When Ba4PdAu3 (#25) is calculated with r²SCAN, the volume is 32.9 A^3/atom.
We ran rSCAN on Sr2SiO4 (#139) and found that its volume is 12.0 A^3/atom.